DFT results

Crystal  Symmetry  Functional  Remark  net magnetization [μB/atom]
Y₂In₃N₅  P31m, trigonal  DFT-r2SCAN  -  0.0
YZn₂MoO₆  P4₂/n, tetragonal  DFT-r2SCAN  the magnetic order is undecided  0.1
LaYIrO₅  P2/m, monoclinic  DFT-r2SCAN  -  0.0
DyAlBr₆  P312, trigonal  r2SCAN+rVV10  4f moments left out  0.0